Simulation summary

C18H24MgN2O10 in P-1 was studied in r2SCAN+rVV10, where its O 2p PDOS per atom integrated over occupied states equals 4.9 and its centroid of the occupied O 2p PDOS (E_VBM = 0) equals -3.79 eV.

C14 NbCo2 in P63/mmc was studied in r²SCAN, where its TC equals 985 K, its MFA critical temperature Tc equals 1340 K, its Weiss temperature θW equals 1340 K and its magnon bandwidth W equals 533 meV.

Tl6PuBr8 in P-31m was studied in r2SCAN+U, where its hull distance equals 71 meV per atom and its density ρ equals 6.47 g/cm3.

Ra2PbCeO6 in R-3 was studied in r²SCAN, where its volume per atom equals 17 A^3/atom.